DFT results

When MnCoB₃ (space group Cmcm, orthorhombic) is calculated with DFT-r2SCAN, the volume is 7.8 Å^3/atom.
We ran r2SCAN+rVV10 on AgZn2GaSe4 (space group I-42m) and found that its volume is 23.4 Å^3/atom.